Simulation summary

Crystal & Space group & System & Functional & Remark & Result \\
\hline
extra Ag atom in amorphous SiO₂ with one OH group per six Si & - & charge +1, Fermi level at mid-gap, mean over cells' lowest sites & PBEsol on r2SCAN geometries & not checked against measurements; the glass is a bond-switching model & solution energy (against bulk Ag) 1.65 eV; solution energy (against a free Ag atom) -1.44 eV \\
AlN & #186 & Ni_Al at a c-type screw threading dislocation, Burgers vector [0001], line along [0001], lowest core structure found, one defect per 10.0 Å of line & r2SCAN & this method missed its lab check in Si & binding energy to the dislocation (positive if they attract, Fermi level 1.18 eV above the valence band) 3.15 eV; binding energy to the dislocation (positive if they attract, Fermi level 3.33 eV above the valence band) 2.72 eV \\
single Zr atom on freestanding pristine monolayer SnS₂ in the 1T phase & - & - & r2SCAN+rVV10 & this method missed its lab check; may not be converged; a lower state that displaces an atom of the sheet isn't counted & binding energy (at its deepest site, against the free atom, positive if bound) 6.13 eV; energy relative to bulk Zr (at its deepest site) -0.17 eV \\
NbAl3 & I4/mmm & Zr on Nb's site & r2SCAN & not checked against measurements & solution energy (against bulk Zr and bulk Nb) 0.15 eV \\